Computed values

Task: estimate the SevenNet-0 (machine-learned potential) result for Pd substituting for Cu (6-fold site) in SrPtCu4 in P-6m2 (1 in 24).
Answer: substitution energy -0.5 eV